Simulation summary

formula & symmetry & case & functional & result \\
\hline
Ni2PbPtO6 & R3 & neutral Ni vacancy (site 2 of 2), 40-atom cell & HSE06 hybrid DFT & density of states within about 0.4 eV of the Fermi energy 0.123 states/eV per atom; spin polarization near the Fermi level -54.98 %; net μ$_{spin}$ per cell 0.473 μB; largest on-site spin moment 1.695 μB \\
Cu$_5$NiPt$_2$ & Pmmm & neutral Cu monovacancy (V$_\text{Cu}$) (site 3 of 4), periodic cell with 32 atoms & r2SCAN meta-GGA & avg. 1NN radial relaxation around the defect (+ outward, − inward) -0.021 Å; maximum host-atom displacement 0.028 Å \\
Zr$_2$ScP & Cmcm & (001) surface, 12.5-Å-thick slab & r2SCAN meta-GGA & calculated energy gap 0.00 eV \\
Ga$_7$PAs$_2$Sb$_4$ & Imm2 & Sn substitutional on As (Sn$_\text{As}$) (site 2 of 2), 1 of 4 replaced & r2SCAN meta-GGA & length of lattice vector a 4.207 Å; lattice constant b 4.171 Å; c 41.82 Å; average distance from the dopant site to its 4 nearest neighbors 2.604 Å; relative change in volume per atom 1.884 % \\
In$_7$As$_3$Sb$_4$ & R3m & - & HSE06 hybrid DFT & ΔE$_f$ -0.26 eV atom⁻¹ \\
CoRh$_2$W & Ama2 & - & HSE06 hybrid DFT & calculated energy gap 0.00 eV \\
In2AlGaSe3Te & Pm & - & r2SCAN+D3(BJ) & ΔE$_f$ -0.63 eV atom⁻¹ \\
TaVGe & P4/nmm & neutral Ge vacancy, 24-atom cell & BEEF-vdW & density of states within about 0.4 eV of the Fermi energy 0.628 states/eV per atom \\
Ag13In3 & Amm2 & Sn substituting for In (next to 11 Ag and 1 In), 1 in 6 & r2SCAN meta-GGA & substitution energy 0.38 eV \\
Mo$_2$Zn$_3$O$_9$ & P2$_1$/m & Ir substitutional on Zn (Ir$_\text{Zn}$) (site 2 of 3), 1 of 6 replaced & HSE06 hybrid DFT & calculated largest energy gap near the Fermi level 2.388 eV; calculated energy gap between occupied and unoccupied states 2.388 eV; net μ$_{spin}$ per cell 1 μB; largest on-site spin moment 0.774 μB \\
SnZn$_2$Co$_2$Ge & Amm2 & - & DFT (PBEsol) & density of states within about 0.4 eV of the Fermi energy 0.622 states/eV per atom \\
Ga4AlIn3As6Sb2 & Cm & - & DFT (PBEsol) & ΔE$_f$ -0.20 eV atom⁻¹ \\